First-principles data

At the rVV10 level, FeNiSe4 in C2/m shows a ΔHf of -0.24 eV atom⁻¹.
According to r²SCAN-L, ζ-Sn3Cu10 in No. 176 (remark: doubtful: it includes the strain energy of another functional's geometry) has a ΔHf of 0.04 eV atom⁻¹.
According to DFT-PBEsol, ZnCdHg4Se2Te4 in C2 (remark: doubtful: it relaxed to a cell whose proportions differ from the given one's by over 8%) has a ΔHf of -0.19 eV atom⁻¹.
At the DFT-PBEsol level, Al3PtY3Ge2 in No. 189 shows a ΔHf of -0.96 eV atom⁻¹.
According to DFT-HSE06, Al5Ag4 in No. 2 (remark: doubtful: it includes the strain energy of another functional's geometry) has a ΔHf of -0.02 eV atom⁻¹.
According to DFT-HSE06, Sn2SiGe3Se12 in No. 1 has a ΔHf of -0.33 eV atom⁻¹.
According to rev-vdW-DF2, an atomically thin sheet of TaHf3S2Se6 in No. 10 (1 layer) (remark: doubtful: it includes the strain energy of another functional's geometry) has a ΔHf of -1.22 eV atom⁻¹.
At the rev-vdW-DF2 level, SnAsSe3 in No. 160 shows a ΔHf of -0.23 eV atom⁻¹.
According to r²SCAN+D3(BJ), TaHf3Se4Te4 in No. 8 has a ΔHf of -1.09 eV atom⁻¹.
At the TM level, Ni3TiSi4 in No. 26 (remark: doubtful: it includes the strain energy of another functional's geometry) shows a ΔHf of -0.56 eV atom⁻¹.
At the MACE-MPA-0 (machine-learned potential) level, ZrPt7Si2 in I4/mmm shows a ΔHf of -0.88 eV atom⁻¹.
At the rMS-RPBEl level, WMoP2O8F2 in No. 2 (remark: doubtful: it includes the strain energy of another functional's geometry) shows a ΔHf of -1.90 eV atom⁻¹.
According to DFT (LDA), Ga2In3As4Sb in No. 8 (remark: doubtful: it includes the strain energy of another functional's geometry) has a ΔHf of -0.22 eV atom⁻¹.
At the DFT-PBEsol level, CuBaAsS4 in No. 82 shows a ΔHf of -0.73 eV atom⁻¹.
At the DFT-r2SCAN level, Hg5S2Se3 in No. 8 (remark: doubtful) shows a ΔHf of -0.22 eV atom⁻¹.
At the WC level, MgPt2AlGa in Fmm2 (remark: doubtful: it includes the strain energy of another functional's geometry) shows a ΔHf of -0.75 eV atom⁻¹.
At the DFT-PBEsol level, Pt8Mg in No. 139 shows a ΔHf of -0.26 eV atom⁻¹.
According to optPBE-vdW, Bi2AcLi3 in No. 164 (remark: doubtful: it includes the strain energy of another functional's geometry) has a ΔHf of -0.76 eV atom⁻¹.
According to WC, BaCa2MgSe4 in Cmcm (remark: doubtful: it includes the strain energy of another functional's geometry) has a ΔHf of -1.92 eV atom⁻¹.
At the DFT-HSE06 level, Ta2VMo3 in R-3m (remark: doubtful: it includes the strain energy of another functional's geometry) shows a ΔHf of -0.10 eV atom⁻¹.
According to DFT (LDA), Nb12Se3S in Fm-3 (remark: doubtful: it includes the strain energy of another functional's geometry) has a ΔHf of -0.26 eV atom⁻¹.
According to DFT-HSE06, BiSc4S3 in No. 47 (remark: doubtful: it includes the strain energy of another functional's geometry) has a ΔHf of -1.60 eV atom⁻¹.
At the DFT-PBEsol level, GaNiIr2Ti3Si2 in No. 38 shows a ΔHf of -0.82 eV atom⁻¹.
According to PET-OMAD-S (machine-learned potential), Al6CuPt3 in No. 156 has a ΔHf of -0.79 eV atom⁻¹.